First-principles data

Within BLYP, TiNi2Al5 (I4/mmm) is found to have a density of states N(E) averaged over approximately E_F ± 0.2 eV of 0.328 states/eV per atom.
Within r2SCAN, Ag₅Si (Amm2, No. 38) (uniaxial strain ε = +3% along [100]) is found to have a longest Si bond length in the first coordination shell of 2.926 angstrom and a mean lateral strain ε_lat of -1.002 %.